Simulation summary

We ran DFT (PBE) on MnP-type NiSi (001) [Pnma] (8.4 Å film) and found that its E_vac − E_F is 4.53 eV. Measurements on NiSi (Pnma) find a work function of 4.84 eV.
We ran DFT (PBE) on NaCl-type LaAs and found that its heat of formation is -1.57 eV/atom. Measurements on LaAs (Fm-3m) find a formation enthalpy of -73 kcal/mol (NaCl structure).
We ran SevenNet-l3i5 (machine-learned potential) on a neutral Ba-site vacancy (VBa) in barium lanthanum tantalum oxide (Ba2LaTaO6) [R-3] (30-atom cell, from the pure elements) and found that its formation enthalpy is 7.42 eV.
When a neutral Sn-site vacancy (VSn) (site 1 of 2) in tin carbide (SnC) [P6_3mc] (under +0.8% of biaxial strain in the (0001) plane, 32-atom cell) is calculated with DFT (PBEsol), the average outward displacement of the defect's nearest neighbors is 0.211 Å and the largest displacement magnitude among host-lattice atoms is 0.228 Å.
We ran DFT (PBEsol) on SnPbSSe [Cm] and found that its cell length a is 7.248 Å, its length of lattice vector b is 4.185 Å, its cell length c is 7.252 Å, its ρ is 6.997 g/cm^3, its mean nearest-neighbour distance is 2.923 Å and its average bond length from Se to its 6 closest atoms is 3.001 Å.
We ran DFT (PBEsol) on ruthenium iridium oxide (RuIrO4) [P-42_1m] and found that its density of states within about 0.4 eV of the Fermi energy is 0.489 states/eV per atom.
When Se2S [C2] is calculated with PBE+D3(BJ), the theoretical band gap is 0.91 eV.
We ran r2SCAN meta-GGA on a (11-20) slab of barium nitride (Ba2N) [R-3m] (5.9 Å film) and found that its density of states within about 0.2 eV of the Fermi energy is 0.607 states/eV per atom.
When the (10-10) surface of MoAl5 [P6322] (12.7 Å film) is calculated with PET-OMat-S (machine-learned potential), the specific surface energy is 1.91 J/m².
We ran DFT (PBE) on cristobalite-type GeO2 (001) [P4_12_12] (9.1 Å film) and found that its specific surface energy is 1.42 J/m².
We ran RPBE on Zn4TeO3 [P-43m] (remark: doubtful: it includes the strain energy of another functional's geometry) and found that its heat of formation is -0.84 eV/atom.
We ran PET-MAD-S 1.6 (machine-learned potential) on HgAg2SiTe4 (100) [I-42m] (6.3 Å film) and found that its specific surface energy is 0.33 J/m².